Task: estimate the DFT (PBEsol) result for KMgNiO6I (11-20) (space group P312, no. 149) (5.2 Å thick layer).
Answer: E_vac − E_CBM 5.74 eV

Task: estimate the r2SCAN meta-GGA result for tetragonal PtS (101) (12.1 Å thick layer).
Answer: E_vac − E_CBM 4.91 eV

Q: What does rVV10 give for fluorite CdF2 (111) (space group Fm-3m, no. 225) (9.3 Å thick layer)?
A: The E_vac − E_CBM is 5.33 eV.
Measurements on CdF2 (fluorite, Fm-3m) find an electron affinity of 4 eV (single crystal, photoemission yield).

Task: estimate the optB86b-vdW result for a freestanding sheet of W2S3Se (space group P21/m, no. 11) (2L).
Answer: E_vac − E_CBM 4.29 eV